r2SCAN meta-GGA gives As2 Ce1 Pd1 in P4/nmm a bulk modulus B0 of 103 GPa. DFT (PBEsol) gives Co3 Pt2 W3 in Pmm2 a net magnetization of 0.53 μB/atom.